- clean (0001) surface of cobalt, C atom (bonded to F and 2 C, and to 2 Co of the surface) of intact adsorbed hexafluorobutadiene, θ = 1.19 nm⁻²: r2SCAN ΔSCF on r2SCAN+rVV10 geometries (remark: not checked against measurements) core-level C 1s binding-energy shift (relative to C bonded to 2 C and F in gaseous C4F6, after adding the adsorbate-free surface's work function) -2.75 eV, initial-state part of the C 1s shift (relative to C bonded to 2 C and F in gaseous C4F6, after adding the adsorbate-free surface's work function) 0.75 eV, final-state (screening) part of the C 1s shift (relative to C bonded to 2 C and F in gaseous C4F6, after adding the adsorbate-free surface's work function) -3.50 eV
- Al2 Cu1 (I4/mcm), W_Cu: GGA-PBEsol (remark: not checked against measurements) formation energy above that of the most favorable W site, at the Cu-rich extreme where the formation energy of a native defect falls to zero 0.94 eV, formation energy above that of the most favorable W site, at the Al-rich extreme where the formation energy of a native defect falls to zero 0.00 eV, ΔEf relative to the most stable W site (midpoint chemical potentials) 0.27 eV
- bare tungsten(110), reaction Hf(MeCp)2Me(OMe) → C14H19HfO* + H* (by C-H scission; Hf(MeCp)2Me(OMe) = methoxo(methyl)bis(methylcyclopentadienyl)hafnium) at a full inhibitor layer of bis(dimethylamino)dimethylsilane (bound by SiMe2(NMe2)2 → SiC4H12N* + C2H6N*; 1.3 per nm²), 1.48 nm² supercell: rev-vdW-DF2//r2SCAN+rVV10 (remark: not checked against measurements; the inhibitors move aside, over an unknown barrier) ΔETS (vs. separated reactants) 0.67 eV, activation energy from the adsorbed state 1.35 eV, ΔETS = ETS(with inhibitor) − ETS(without inhibitor), best site on each surface 3.07 eV, adsorbed-product state energy with respect to the isolated reactants -0.23 eV
- reaction Ru(Me-amd)(CO)2* → Ru(CO)2* + Me-amd* on Ru(10-11), Me-amd: N,N'-dimethylacetamidinate: r2SCAN+rVV10//rev-vdW-DF2 (remark: the same calculation in rev-vdW-DF2 missed its lab check) forward barrier Ea,fwd, referenced to the adsorbed reactant 0.51 eV
- Ir(MeCp)(cod) adsorbed on Ir(111) precovered with 1.2 (MeCp) per nm², 1.61 nm² cell, cod: 1,5-cyclooctadiene: rev-vdW-DF2 (remark: this method missed its lab check on clean surfaces) adsorption energy E_ads (negative = bound) -1.14 eV
- Mo(NH2)(CO)4 adsorbed on the Mo/N-terminated (001) surface of β-Mo2N: rev-vdW-DF2 d(Mo_ads–N_surf), shortest 2.18 Å, shortest bond from adsorbate Mo to surface Mo 2.73 Å, d(C_ads–Mo_surf), shortest 2.15 Å, d(O_ads–Mo_surf), shortest 2.17 Å, d(N_ads–Mo_surf), shortest 2.19 Å, longest Mo-C bond length in the adsorbate 2.17 Å
- a shorted capacitor of tetragonal (P4mm) PbTiO3 (001) between SrO-ended SrRuO3(001) electrodes, 21 cation planes thick, ending in TiO2, cubic perovskite SrRuO3 strained to fit the film, abrupt single-domain model: HSE06 band edges on the r2SCAN+rVV10 line-up (remark: this method missed its lab check; sensitive to spin; carriers spilled into the film in r2SCAN+rVV10, so barriers and fields reflect a pinned band edge, not the interface) n-type SBH (polarization away from the interface) 2.05 eV, electron SBH at the interface on the head side of the polarization vector 0.29 eV, hole barrier Φh at the interface with negative bound polarization charge 0.78 eV, hole SBH at the interface on the head side of the polarization vector 2.55 eV
- α-cristobalite SiO2(101) with 4.9 single silanols per nm², reaction O-AlMe(OiPr)* + H2O + H2O → O-Al(OH)(OiPr)* + CH4 + H2O (co-reactant's ligand exchange; following O-H* + AlMe2(OiPr) → O-AlMe(OiPr)* + CH4; the grafted Al is bonded to one O and one OH of the surface), 1.63 nm² cell: r2SCAN+rVV10 νi(TS), lower bound 770 cm-1
- H at an interstitial site in amorphous InGaZnO4 formed by cooling at 3 K/ps, average of 4 sites, each coordinated by 2 Zn: HSE06 hybrid DFT (remark: a learned potential made the glass; probably too shallow; leaves out levels buried in the valence band) occupied Kohn–Sham level of H with respect to the conduction-band bottom at charge -1 -1.81 eV
- In substituting for Al near the a-Al2O3/a-InGaZnO4 interface, distance to interface 1 = 0.2 Å, in a-InGaZnO4, O coordination number 5: HSE06 hybrid DFT (remark: one site in one model) net spin moment, q = +2 0.00 Bohr magnetons, shortest bond length of the In atom, to O, charge state +2 1.988 Å, partial charge of the indium atom from intrinsic atomic orbitals, charge state +2 1.28 e
- second intermediate in the aqueous cleavage of the Si-O bond of SiF3-OSi(OH)3 (a cluster model of SiO2) by water (helped by NH4⁺), 3 further explicit waters, etchant at 1 mol/L, associative path; at this point: adduct: ωB97M-V/SMD//B3LYP-D4 bond order (Wiberg) of the Si–O linkage to the departing fragment 0.66, IAO-derived charge of the silicon center 2.01 e, leaving-oxygen IAO charge -1.02 e
- diamond-cubic Ge, B_Ge–O_i, using measured cell parameters, net charge -1: r2SCAN meta-GGA Ge Bader charge averaged over 3 atoms located 4.4 Å from the center of the defect -0.02 e
- amorphous In-Ga-Zn oxide (In:Ga:Zn = 2:1:1), O atom (bonded to 2 In and 1 Ga; 3.39 Å from the defect) at interstitial H (charge -1; as a hydroxyl; nearest metals Ga at 2.4 Å, Zn at 2.6 Å, Ga at 2.6 Å, Ga at 2.6 Å and In at 2.9 Å): LAK on r2SCAN geometries (remark: such values missed their lab check; a learned potential made the glass; the structure isn't a minimum in HSE06; metals trap two of the electrons, and in HSE06 such forms are almost never as stable as charge +1; includes a lasting rearrangement of the glass) ¹⁷O C_Q 4.05 MHz
- monoclinic HfO2 (P2_1/c), W_i, charge -3, spin 1/2, about C1 symmetry, nucleus: W with 4 O at 2.09 to 2.23 Å and 6 Hf at 2.57 to 2.75 Å, part of the defect and with the most spin: r2SCAN on HSE06 geometries (remark: this charge is never the stable one) ∫(ρ↑ − ρ↓) dV over the atom's Voronoi cell 0.455 electrons
- gas-phase reaction GaF3(OMe2) → GaF3 + Me2O: PBE0-D3(BJ) (remark: this method missed its lab check) bond-breaking enthalpy at 298 K 117.6 kJ/mol, entropy of reaction at 298 K and 1 bar 143 J/(mol K)
- Pbcn ZrO2 (011) slab in vacuum (8 cation layers), Miller indices referred to a 5.0 × 5.6 × 5.2 Å cell, 3 H2O adsorbed per 38 Å² surface cell on each side: one-shot HSE06 on r2SCAN+rVV10 orbitals and geometries (remark: not checked against measurements; the Pbcn crystal isn't quite a minimum; sensitive to the arrangement of H; the k-mesh can miss a band edge) IP (surface with the higher vacuum level) 7.42 eV, ionisation energy I measured to the lower of the slab's two vacuum levels 6.89 eV, electron affinity of the surface with the higher vacuum level 1.45 eV, electron affinity Eea of the termination with the lower vacuum energy 0.93 eV, computed band-gap energy (counting any surface states) 5.96 eV